BLYP gives a (010) slab of ZrTiSi₂ (Pmc2₁) (10.3 Å thick) a work function Φ of 3.10 eV. PBEsol predicts that a slab model of the (001) surface of MgZnO₂ (≈11 Å thick, Zn → Mn substitution at the outermost Zn sites) has a work function Φ of 2.38 eV. r2SCAN+rVV10 gives a (100) slab of WMo₃N₂ (Imm2) (4.2 Å thick) a work function Φ of 3.90 eV. r2SCAN predicts that a (110) slab of bcc V (4.2 Å thick) has a work function Φ of 4.77 eV. When V (Im-3m) is measured, the work function is 4.44 eV (contact potential).